Simulation summary

dinickel silicide (Ni2Si) [Pnma], Pt at the Ni position, most stable of the symmetry-inequivalent sites / DFT (r2SCAN) (remark: not checked against measurements) / defect formation energy of dissolved Pt, chemical potentials fixed by bulk Pt and bulk Ni: 0.11 eV
thermal ALD of NiSi on Ni/Si-terminated NiSi(010) (axes b < a < c) from Ni(Me-amd)2, then Si3H8, doses: 10 Pa for 2 s then 100 Pa for 10 s, with 5 s purges, Me-amd: N,N'-dimethylacetamidinate / a mean-field microkinetic model on r²SCAN+rVV10//rev-vdW-DF2 (worse than guessing on published processes) (remark: this model missed its lab check; growth from the precursor alone may be false; the precursor already loosens a ligand as it lands; the model has no sink for the precursor's carbon, so any that stays limits growth; saturation is unsure, as dense layers rebuild the surface; self-limited growth, off the film's composition, with solid C favoured; the amount may depend on the film's assumed reach) / net Ni gain per ALD cycle at a substrate temperature of 200 °C: 20 atoms/nm² / net Si gain per ALD cycle at a substrate temperature of 200 °C: 39 atoms/nm²
In-Ga-Zn oxide (amorphous, 4:1:1 metal atomic ratio), Zn atom (bonded to 4 O; 3.11 Å from the defect) at an O vacancy (charge 0; the missing O was bonded to 2 In and 1 Ga; nearest metals In at 1.3 Å, In at 1.9 Å, Ga at 2.6 Å, Zn at 3.1 Å and In at 3.9 Å) / DFT (r2SCAN) (remark: such values missed their lab check; a learned potential made the glass) / ⁶⁷Zn quadrupolar coupling constant C_Q: -28.5 MHz / ηQ: 0.41
the gas-phase ligand exchange NiCl2 + Ga(CH3)3 → Ni(CH3)Cl + Ga(CH3)2Cl / collision-limit rate theory on r²SCAN-D4//ωB97X-D3(BJ) (remark: not checked against measurements; no saddle was found, and the real rate may be far lower; the pair may be trapped as a complex) / log10 rate constant (upper bound, cm3 molecule-1 s-1, 100 °C, high-P limit): -10.2 / log10 rate constant (upper bound, cm3 molecule-1 s-1, 200 °C, high-P limit): -9.9 / log10 rate constant (upper bound, cm3 molecule-1 s-1, 300 °C, high-P limit): -9.7 / log10 rate constant (upper bound, cm3 molecule-1 s-1, 400 °C, high-P limit): -9.6